DFT results

According to DFT-PBEsol, Al₃Au₄Zn (P4/mmm) has an atomic volume of 15.8 Å^3/atom.
At the PET-MAD-S 1.6 (machine-learned potential) level, SbGa₃N₂As₂ (P3m1) (remark: doubtful: this method may have relaxed the cell to another structure than the given one) shows an atomic volume of 18.2 Å^3/atom.
At the r²SCAN+rVV10 level, Ge2S3Se (Pm) (-2% biaxial strain in the (100) plane) shows an atomic volume of 20.1 Å^3/atom.
According to DFT (r2SCAN), MgHgTe₂ (I-42d) (at 1 GPa) has an atomic volume of 33.8 Å^3/atom.
At the WC level, YInCO (P6₃mc) shows an atomic volume of 15.4 Å^3/atom.
According to hybrid DFT (HSE06), Ag₄H₃F (I4/mmm) has an atomic volume of 12.5 Å^3/atom.
At the DFT (LDA) level, Zr2VFe3 (R-3m) (remark: doubtful: it relaxed to a cell whose proportions differ from the given one's by over 8%) shows an atomic volume of 13.5 Å^3/atom.
At the DFT (r2SCAN) level, NbRh₂Hg (I4/mmm) shows an atomic volume of 15.9 Å^3/atom.